First-principles data

| formula | case | functional | fraction of the mode's kinetic energy localized on the defect's H atom | vibration angle of the defect's H atom with respect to the c-axis [deg] |
|---|---|---|---|---|
| 4H-silicon carbide | titanium–hydrogen defect pair ($\mathrm{Ti_{Si}}$–$\mathrm{H_{i}}$), 4H polytype, charge -1, Cs symmetry, local vibrational mode: the 3rd highest of 3 | DFT-r2SCAN | 0.91 | 83 |